First-principles data

| Formula | Symmetry | Case | Functional | Remark | Result |
|---|---|---|---|---|---|
| Al2PAs | R3m | (11-20) surface, 7.9 Å film | LAK | - | ionization potential 5.92 eV |
| gallium telluride GaTe | - | neutral vacancy on the Ga sublattice in a sheet, periodic cell with 36 atoms | DFT-PBEsol | doubtful | work function 5.18 eV |
| SnPtS4 | - | sheet | DFT (LDA) | - | electron effective mass 0.49 m_e |
| sodium lithium niobium oxide NaLiNb2O6 | R3, No. 146 | Ru at the Nb position (site 2 of 2), on 1 of 8 sublattice sites | DFT-PBE | - | lattice constant a 5.379 Å; lattice constant c 13.90 Å; mean distance from the doped site to its 3 nearest neighbours 1.901 Å; change in volume per atom -1.222 % |